Calculated properties

## bixbyite indium(III) oxide (space group Ia$\bar{3}$), $\mathrm{Mg_{In}}$ center, on the In site with 6 O neighbours at a mean 2.19 Å, net spin 2 μB at charge +1 and 1 μB at charge 0
r2SCAN results
remark: the same atoms are lower as another defect; one charge would lose its carrier to a band; the host itself traps this carrier about as well; this method missed its lab check
(0/1+) CTL above the VBM: -0.06 eV
(0/1+) CTL below the CBM: 1.72 eV

## zircon-type hafnium orthosilicate, $\mathrm{P_{Si}}$–$\mathrm{Ti_{Hf}}$, in its lowest form at each charge
DD-r²SCAN results
remark: not checked against measurements
(0/1+) CTL above the VBM: 3.91 eV
dε(+1/0)/dP, referenced to the VBM: 32 meV/GPa
pressure dependence of the (+1/0) level depth below E$_C$, d(E$_C$ − E$_T$)/dP: -8 meV/GPa

## zinc-blende silicon carbide, $\mathrm{Al_{Si}}$–$\mathrm{B_{Si}}$, in its lowest form at each charge
r2SCAN results
remark: the pair may not be bound; not checked against measurements
(2-/1-) CTL above the VBM: 0.76 eV
dε(-1/-2)/dP, referenced to the VBM: 3 meV/GPa
pressure dependence of the (-1/-2) level depth below E$_C$, d(E$_C$ − E$_T$)/dP: -6 meV/GPa

## ordered Hf$_{0.5}$Zr$_{0.5}$O$_2$ (space group Pc), $\mathrm{Y_{Zr}}$–$\mathrm{H_{i}}$, net spin 1 μB at charge -1 and 0 μB at charge -2, in a metastable form at charge -1
HSE06 results
remark: one charge is never the lowest (negative U)
(2-/1-) CTL above the VBM: 2.41 eV
(2-/1-) CTL below the CBM: 3.21 eV

## rutile magnesium fluoride (space group P4$_2$/mnm), $\mathrm{W_{i}}$ center
DD-RSH-CAM results
remark: a lower state may be missing; spin-orbit coupling matters here, and is left out; less sure for a partly filled d or f shell; the host's gap may be too wide; this method missed its lab check
(3+/4+) CTL above the VBM: 5.30 eV
(3+/4+) CTL below the CBM: 8.91 eV
(1-/1+) CTL above the VBM: 11.01 eV
(1-/1+) CTL below the CBM: 3.20 eV
(2-/1-) CTL above the VBM: 13.16 eV
(2-/1-) CTL below the CBM: 1.05 eV

## ordered Ga$_{0.75}$Al$_{0.25}$P (space group P$\bar{4}$3m), $\mathrm{Ti_{Al}}$ center, an ordered alloy
r²SCAN with HSE06 band edges results
remark: less sure for a partly filled d or f shell; this method missed its lab check
(0/1+) CTL above the VBM: 0.99 eV
(0/1+) CTL below the CBM: 1.30 eV
(1-/0) CTL above the VBM: 1.66 eV
(1-/0) CTL below the CBM: 0.63 eV

## an adatom of Re on free-standing monolayer 2H-MoS2
HSE06 results
remark: the same atoms are lower as another defect; such values missed their lab check
(1+/2+) CTL above the VBM: -0.45 eV
(1+/2+) CTL below the CBM: 2.67 eV
(+2/+1) charge transition level relative to the vacuum level: -6.82 eV
(0/1+) CTL above the VBM: 0.84 eV
(0/1+) CTL below the CBM: 1.38 eV
(+1/0) charge transition level relative to the vacuum level: -5.54 eV

## c-silicon, $\mathrm{Zn_{Si}}$–$\mathrm{C_{i}}$, net spin 1 μB at charge -1 and 0 μB at charge -2, in a metastable form at charge -1
DD-r²SCAN results
remark: the same atoms are lower as another defect
(2-/1-) CTL above the VBM: 1.00 eV
(2-/1-) CTL below the CBM: 0.15 eV

## Pb2ZrTiO6 (space group R3m), Rh on Ti's site
DD-RSH-CAM results
remark: less sure for a partly filled d or f shell
(3+/4+) CTL above the VBM: 0.37 eV
(3+/4+) CTL below the CBM: 4.05 eV
(1+/3+) CTL above the VBM: 0.51 eV
(1+/3+) CTL below the CBM: 3.91 eV

## baddeleyite (zirconium dioxide), $\mathrm{Ge_{Zr}}$–$\mathrm{Ge_{Zr}}$, in its lowest form at each charge
HSE06 results
remark: not checked against measurements
(2-/0) CTL above the VBM: 3.79 eV
dε(0/-2)/dP, referenced to the VBM: 27 meV/GPa
pressure dependence of the (0/-2) level depth below E$_C$, d(E$_C$ − E$_T$)/dP: -31 meV/GPa

## hexagonal gallium(III) nitride, $\mathrm{P_{N}}$–$\mathrm{Ga_{i}}$, net spin 1 μB at charge +2 and 0 μB at charge +1
HISS results
remark: one charge is never the lowest (negative U); this method missed its lab check
(1+/2+) CTL above the VBM: 2.21 eV
(1+/2+) CTL below the CBM: 1.85 eV

## cubic BAs (space group F-43m), Mn on B's site
DD-RSH-CAM results
remark: less sure for a partly filled d or f shell; this method missed its lab check
(0/1+) CTL above the VBM: 0.17 eV
(0/1+) CTL below the CBM: 1.62 eV
(1-/0) CTL above the VBM: 0.66 eV
(1-/0) CTL below the CBM: 1.13 eV

## monoclinic hafnia, $\mathrm{V_{O}}$–$\mathrm{V_{O}}$, on the O site with 3 Hf neighbours at a mean 2.08 Å and the O site with 3 Hf neighbours at a mean 2.08 Å, net spin 1 μB at charge +3 and 0 μB at charge +2
HSE06 results
remark: the pair isn't bound at some charges
(2+/3+) CTL above the VBM: 3.32 eV
(2+/3+) CTL below the CBM: 2.40 eV

## extra Mo atom in amorphous sp²-bonded BN, mean over cells' lowest sites
DD-PBE0 on r²SCAN geometries results
remark: not checked against measurements; the glass is a bond-switching model
(1+/2+) CTL above the VBM: 1.82 eV
(0/1+) CTL above the VBM: 2.54 eV

## ordered In$_{0.25}$Al$_{0.75}$P (space group P$\bar{4}$3m), $\mathrm{Cl_{i}}$ center, an ordered alloy
DD-RSH-CAM results
remark: a lower state may be missing; the guest may have taken a host atom's site; a charge may not be stable; this method missed its lab check
(1+/3+) CTL above the VBM: 0.13 eV
(1+/3+) CTL below the CBM: 2.42 eV

## orthorhombic PZO, $\mathrm{Ru_{Zr}}$ center
HSE06 results
remark: less sure for a partly filled d or f shell; the host's gap is unsure
(4-/2-) CTL above the VBM: 3.38 eV
(4-/2-) CTL below the CBM: 0.54 eV

## MgZn3Se4 (space group P-43m), Sn on Se's site, an ordered alloy
DD-RSH-CAM results
(0/1+) CTL above the VBM: 1.57 eV
(0/1+) CTL below the CBM: 1.81 eV
(1-/0) CTL above the VBM: 2.33 eV
(1-/0) CTL below the CBM: 1.04 eV

## wurtzite aluminum nitride, $\mathrm{Ca_{Al}}$–$\mathrm{Ca_{Al}}$, in its lowest form at each charge
HSE06 results
remark: not checked against measurements
(1-/0) CTL above the VBM: 0.99 eV
dε(0/-1)/dP, referenced to the VBM: 5 meV/GPa
pressure dependence of the (0/-1) level depth below E$_C$, d(E$_C$ − E$_T$)/dP: 39 meV/GPa

## hexagonal lanthana (space group P$\bar{3}$m1), $\mathrm{C_{O}}$ center, net spin 2 μB at charge 0 and 1 μB at charge -1
DD-r²SCAN results
(1-/0) CTL above the VBM: 3.56 eV
(1-/0) CTL below the CBM: 2.48 eV

## zinc-blende ZnSe (space group F-43m), Sn on Zn's site, net spin 1 μB at charge +1 and 0 μB at charge 0
HISS results
remark: this method missed its lab check
(0/1+) CTL above the VBM: 1.75 eV
(0/1+) CTL below the CBM: 1.12 eV

## beta-gallium(III) oxide, $\mathrm{Os_{Ga}}$ center, on the Ga site with 6 O neighbours at a mean 2.00 Å, net spin 2 μB at charge +1 and 1 μB at charge 0
HSE06 results
(0/1+) CTL above the VBM: 3.39 eV
(0/1+) CTL below the CBM: 0.81 eV

## excess Rh atom in non-crystalline Si$_4$O$_5$N$_2$, mean over cells' lowest sites
PBEsol on r²SCAN geometries results
remark: not checked against measurements; a learned potential made the glass; an electronic state is unsure; inside a band
(2+/3+) CTL above the VBM: -1.35 eV

## wurtzite BeO (space group P63mc), vacancy of Be next to a vacancy of Be, in its lowest form at each charge
HSEsol results
remark: the spin is unsure; not checked against measurements
(2-/1-) CTL above the VBM: 2.41 eV
dε(-1/-2)/dP, referenced to the VBM: 11 meV/GPa
pressure dependence of the (-1/-2) level depth below E$_C$, d(E$_C$ − E$_T$)/dP: 38 meV/GPa

## YAG (Y3Al5O12) (space group Ia-3d), Co on Y's site
DD-RSH-CAM results
remark: less sure for a partly filled d or f shell; the carriers may be the host's own; a charge may not be stable; the host's gap may be too wide; this method missed its lab check
(1+/2+) CTL above the VBM: 1.77 eV
(1+/2+) CTL below the CBM: 6.31 eV

## diamond-cubic Ge (space group Fd-3m), Al on Ge's site next to In on Ge's site, net spin 0 μB at charge 0 and 1 μB at charge -1
DD-r²SCAN results
remark: the pair isn't bound at some charges
(1-/0) CTL above the VBM: 0.07 eV
(1-/0) CTL below the CBM: 0.63 eV

## beta-silicon nitride, $\mathrm{V_{Si}}$–$\mathrm{H_{i}}$, net spin 0 μB at charge -1 and 1 μB at charge -2, in a metastable form at charge -2
HSE06 results
remark: one charge is never the lowest (negative U)
(2-/1-) CTL above the VBM: 2.64 eV
(2-/1-) CTL below the CBM: 3.13 eV

## Ni on P's site in free-standing monolayer phosphorene
r²SCAN+rVV10 with spin–orbit coupling results
remark: depends on the cell's size; such values missed their lab check
(0/1+) CTL above the VBM: -0.29 eV
(0/1+) CTL below the CBM: 1.32 eV
(+1/0) charge transition level relative to the vacuum level: -5.49 eV

## C (space group Fd-3m), S on C's site next to a vacancy of C, net spin 0 μB at charge 0 and 1 μB at charge -1
HSE06 results
(1-/0) CTL above the VBM: 3.64 eV
(1-/0) CTL below the CBM: 1.65 eV

## trigonal yttrium oxyfluoride, $\mathrm{Pt_{Y}}$ center
G₀W₀@r²SCAN + r²SCAN relaxation energies results
remark: spin-orbit coupling matters here, and is left out; less sure for a partly filled d or f shell; the host's gap may be too narrow; not converged with the cell's size; not checked against measurements
(1-/0) CTL above the VBM: 2.33 eV
(3-/1-) CTL above the VBM: 4.99 eV

## rutile stannic oxide, $\mathrm{Hg_{Sn}}$ center, net spin 1 μB at charge -1 and 0 μB at charge -2
HISS results
remark: this method missed its lab check
(2-/1-) CTL above the VBM: 2.60 eV
(2-/1-) CTL below the CBM: 1.45 eV

## tungsten(VI) oxide (space group P2$_1$/c), $\mathrm{Mn_{W}}$ center
DD-RSH-CAM results
remark: less sure for a partly filled d or f shell; a less sure level; this method missed its lab check
(4-/1+) CTL above the VBM: 2.26 eV
(4-/1+) CTL below the CBM: 1.60 eV

## zinc-blende ZnS (space group F$\bar{4}$3m), $\mathrm{Ge_{Zn}}$ center
r²SCAN with HSE06 band edges results
remark: a charge may not be stable; the host's gap may be too narrow
(1+/2+) CTL above the VBM: 1.44 eV
(1+/2+) CTL below the CBM: 1.94 eV
(0/1+) CTL above the VBM: 1.67 eV
(0/1+) CTL below the CBM: 1.70 eV